First-principles data

crystal, case, method, remark, ²⁹Si Fermi contact term [MHz], anisotropic part b of the silicon-29 hyperfine interaction (where A∥ = a + 2b) [MHz]
silicon (Si), "Cd_Si defect, charge 0, spin 1, about C3v symmetry, nucleus: Si with 4 Si at 2.36 Å, 5.84 Å from the atom with the most spin, mean of 6 alike", HSE06, the ground state is unsure; the isotropic part lacks core polarization, -3.02, -1.12